DFT results

Zn3PdRh2 [Cmmm] by r2SCAN meta-GGA -> closest Rh–Zn contact distance 2.58 Å, closest Pd–Zn contact distance 2.60 Å
Zn3ZrMg [Cmcm] by r2SCAN meta-GGA -> average Bader volume of Mg 7.3 Å^3, average Bader volume of Zr 15.8 Å^3, average Bader volume of Zn 21.2 Å^3
Zn5Zr4Sc [P4/mmm] by r2SCAN meta-GGA -> intraband plasma frequency 2.38 eV, rms Fermi velocity ⟨v_F²⟩^(1/2) 2.69 ×10⁵ m/s, product of resistivity and mean free path 27.2 ×10⁻¹⁶ Ω m², minimum unscreened plasma frequency 2.04 eV, plasma frequency along the direction where it is highest 2.53 eV, ρλ product along the best axis 24.6 ×10⁻¹⁶ Ω m²
CoSmAsO [P4/nmm] by r2SCAN meta-GGA -> elastic modulus c11 220 GPa, elastic modulus c12 64.1 GPa, elastic modulus c13 74.6 GPa, elastic modulus c33 128 GPa, elastic modulus c44 49.7 GPa, elastic modulus c66 71.9 GPa
CoCuAg2F6 [P21/c] by r2SCAN+U -> calculated lowest direct bandgap 0.55 eV
C12H9BrN2O [P-1] by r2SCAN+rVV10 -> effective mass of electrons at an angle of 8° to [01−1] 4.1 m_e, effective mass of electrons at an angle of 18° to [1−1−1] 5.8 m_e, effective mass of electrons at an angle of 27° to [111] 7.7 m_e
Ce3BaK2O8 [R3m] by r2SCAN shifted to the HSE06 gap -> direct absorption onset at α = 1 μm⁻¹ 4.30 eV, calculated onset energy in excess of the band gap E_g 0.15 eV, direct absorption onset at α = 10 μm⁻¹ 4.52 eV, direct optical absorption coefficient α at λ = 589 nm 0.00 per μm, η_max of an ideal 0.5 μm thick solar cell (direct transitions only) 0.0 %
Sc2Ni2Rh4B [I4/mmm] by r2SCAN meta-GGA -> μ_0M_s 0.18 T, degree of spin polarisation at the Fermi energy -41 %
UH2Te [Pmmn] by r2SCAN meta-GGA -> occupied Te 5s band center relative to the valence band maximum -11.03 eV, Te 5p electron count per atom (filled states) 4.1, occupied Te 5p band center relative to the valence band maximum -2.45 eV
AlVTi [P63/mmc] by r2SCAN meta-GGA -> largest sphere-integrated spin magnetic moment 1.83 μB
C24H32N6O2S4 [P-1] by r2SCAN + SOC -> r2SCAN+SOC band gap 2.06 eV
C2H5N4O3PZn [C2/c] by r2SCAN+rVV10 -> convex hull distance ΔE_hull 122 meV atom⁻¹, E_coh 4.51 eV atom⁻¹, density ρ 2.26 g/cc
Sr2B2O5 [P21/c] by r2SCAN meta-GGA -> average net Bader charge per Sr atom 1.66 e, average net Bader charge per B atom 2.40 e, average net Bader charge per O atom -1.62 e
Ca3C3Br2 [Cmcm] by r2SCAN meta-GGA -> effective electron mass in the c direction 0.40 m_e, m_e* along b 0.69 m_e, effective electron mass in the a direction 1.3 m_e
Cr4CuGeS8 [F-43m] by r2SCAN meta-GGA -> Ge 4p electron count per atom (filled states) 2.0, S 3p electron count per atom (filled states) 4.7, occupied S 3p band centre relative to E_F -4.34 eV
Ni3CoSc2 [R-3m] by r2SCAN meta-GGA -> PDOS(E_F) of scandium 3d orbitals per eV per atom of Sc 0.43, PDOS(E_F) of cobalt 3d orbitals per eV per atom of Co 0.74, PDOS(E_F) of nickel 3d orbitals per eV per atom of Ni 0.43
Ti2TaRu [P4/mmm] by r2SCAN meta-GGA -> formation energy per atom -0.4 eV atom⁻¹
Cu2Mg6Sr [P4/mmm] by r2SCAN meta-GGA -> interband part of Im ε(ω) at a photon energy of 0.5 eV 101, interband part of Im ε(ω) at a photon energy of 0.75 eV 47, interband part of Im ε(ω) at a photon energy of 1 eV 38, interband part of Im ε(ω) at a photon energy of 1.25 eV 19, interband part of Im ε(ω) at a photon energy of 1.5 eV 14, interband part of Im ε(ω) at a photon energy of 2 eV 11
WBa2N3 [P-1] by r2SCAN meta-GGA -> formation energy per atom -1.1 eV atom⁻¹
Bi2In3 [C2/c] by r2SCAN+rVV10 -> average Bader volume of In 27.3 Å^3, average Bader volume of Bi 35.6 Å^3
Fe6ZrHf5 [Cmmm] by r2SCAN meta-GGA -> average Bader volume of Hf 14.0 Å^3, average Bader volume of Zr 13.7 Å^3, average Bader volume of Fe 17.1 Å^3
Cr4MnAgS8 [F-43m] by r2SCAN meta-GGA -> elastic modulus c11 118 GPa, elastic modulus c12 74.4 GPa, elastic modulus c44 30.3 GPa
Zr2LaLiN4 [Cmcm] by HSE06 hybrid DFT -> calculated lowest direct bandgap 1.18 eV, calculated SOC-corrected band gap 0.89 eV
Ba3NF3 [P21/m] by r2SCAN meta-GGA -> mean atomic volume 23 Å3/atom